Simulation summary

r²SCAN+rVV10 with HSE06 band edges predicts that Dy on the Sn site in Ba5SnTe6 [C2/m, monoclinic] (optimal growth conditions for forming the defect) has a formation energy for EF in the middle of the band gap of -0.05 eV.
r²SCAN with HSE06 band edges predicts that a nitrogen monovacancy (V_N) in Mg2PN3 [Cmc21] (crystallographic site 8b, atomic coordinates (0.14, 0.2, 0.55)) (remark: further charges may be stable) has an emission FWHM at 300 K for hole capture in charge state 0 of 0.62 eV.
hybrid DFT (HSE06) gives the (100) surface plane of Sr2ZnMoO6 [I4/m] (top layer O, then O, from the bulk band edges) an EA of 3.6 eV.
hybrid DFT (HSE06) gives a chromium-on-magnesium substitution (Cr_Mg) in MgCdTe2 [R3m] a (+/0) thermodynamic transition level above the valence band edge of 0.17 eV, a (+/0) thermodynamic transition level below the conduction band edge of 2.05 eV, a (0/−) thermodynamic transition level above the valence band edge of 1.61 eV and a (0/−) thermodynamic transition level below the conduction band edge of 0.60 eV.
DFT (r2SCAN) gives the (110) surface plane of SrIrP [P213] (top layer half a layer of Sr, then SrIrP) a surface energy σ of 1.2 J/m2.
DFT (r2SCAN) predicts that the (010) surface plane of FePt2 [Cmcm] (top layer Pt, then Pt) has a work function φ of 5.3 eV.
hybrid DFT (HSE06) gives migration of the beryllium interstitial in wurtzite AlN (doubly positive) (remark: The lowest form's or the saddle's largest moves, in the smaller cell and then in HSE06, add up to over 0.8 Å, so HSE06's value is less sure; this method missed its lab check) a migration barrier in the (0 0 1) plane of 0.92 eV.
DFT (r2SCAN) gives the (001) surface plane of tetragonal CaWO4 (top layer 2 O, then CaW, from the bulk band edges) an EA of 3.3 eV.